Computed values

bare (100) face of TiN, MoF6 adsorbed on a full inhibitor layer of pyridine (bound by pyridine → C5H4N* + ½ H2; 4.5 per nm²), surface cell area 1.78 nm² by transition-state theory on r2SCAN+rVV10 (remark: not checked against measurements; each molecule is taken to wait as the bound ion; its electronic state is in doubt; the adsorbed precursor is ionized, so this holds only at about one per cell; with estimated vibrations) => Arrhenius activation energy for molecular desorption (400 °C) 2.21 eV, log10 of the pre-exponential factor for molecular desorption in s⁻¹ at 400 °C 15.3, log10 of the molecular desorption rate constant in s⁻¹ at 250 °C -6.0, log10 of the molecular desorption rate constant in s⁻¹ at 400 °C -1.2, log10 of the molecular desorption rate constant in s⁻¹ at 550 °C 1.8
CdPt2Ca2 in Immm, orthorhombic, r²SCAN geometry, a < b < c setting by HSE06 + Boltzmann transport with a constant relaxation time (remark: the same calculation in r2SCAN missed its lab check on Hall coefficients for a constant mean free path) => ordinary Hall effect (OHE) coefficient in a weak a-axis magnetic field at 295 K (negative for electrons) -1.24 ×10⁻¹⁰ m³/C, ordinary R_H at 295 K (H ∥ b, low-field limit, negative if electron-like) -1.48 ×10⁻¹⁰ m³/C, weak-field ordinary Hall constant at 295 K for a c-axis field (positive if hole-like) -1.21 ×10⁻¹⁰ m³/C, ordinary ⟨R_H⟩ (295 K, B → 0, orientation average) -1.31 ×10⁻¹⁰ m³/C
chain-C6 adsorbed on Mo(110), chain-C6: a chain of bare carbon atoms by RPBE//rev-vdW-DF2 (remark: the same calculation in rev-vdW-DF2 missed its lab check) => reaction energy of formation from gaseous CH4 and gaseous H2 8.49 eV
amorphous Ga-Zn oxide (Ga:Zn = 2:1), O atom (bonded to 2 Ga and 1 Zn; to 2 Ga and 2 Zn without the defect; 2.90 Å from the defect) at interstitial H (charge +1; as a hydroxyl; nearest metals Ga at 2.2 Å, Ga at 2.3 Å, Ga at 2.6 Å, Ga at 2.8 Å and Ga at 3.4 Å) by LAK on r2SCAN geometries (remark: such values missed their lab check; a learned potential made the glass) => ¹⁷O QCC (C_Q) 5.26 MHz
alpha-quartz silica in P3_221, trigonal, N-Ga pair (N_{O}–Ga_{Si}), C1-symmetric defect with net charge 0 by RPBE at r2SCAN's lattice => N–Si bond length at the defect 1.769 angstrom
gaseous AlCl(NH3), name: amminechloroaluminium by PBE0-D3(BJ)//ωB97X-D3(BJ) (remark: not checked against measurements; the ion is at best metastable; a dipole-bound anion wouldn't show in this basis) => adiabatic electron affinity EA_ad (anion fragments into a weakly bound complex) 0.00 eV
slab model of the orthorhombic Pbcn HfO2 (100) surface (free-standing, 6 cation layers), top and bottom surfaces each with 1 H2O added per 30 Å², Miller indices of the 4.9 × 5.7 × 5.2 Å cell by r2SCAN on r2SCAN+rVV10 geometries (remark: not checked against measurements; sensitive to the arrangement of H) => abs. face-to-face vacuum-level offset 0.00 eV
Si dangling bond with two Si and one O back bonds near the interface of Si(001) with a HfO2/SiO2 stack, 0.5 Å into the Si from interface 4, the lower (001) face of Si against SiO2, total charge +1, reaction: Si-F → bare Si + F in a nearby bond by HSE06 hybrid DFT (remark: one path at one site in one model; not checked against measurements) => energy of the transition state relative to the neutral passivated site alone and a hole at the valence edge of Si 2.77 eV, energy of the final state relative to the neutral passivated site alone and a hole at the valence edge of Si 1.61 eV